We ran HSE on N on O's site in amorphous InGaZnO4 of low density (5.53 g/cm³) (at an O site originally bonded to Ga at 1.81 Å, Ga at 1.90 Å, In at 2.14 Å) (remark: a learned potential made the glass; not checked against measurements, and a related check on crystals missed; the RPA puts such levels lower in energy; one site in one model) and found that its charge-state transition level (−/+) under the CBM is 0.96 eV.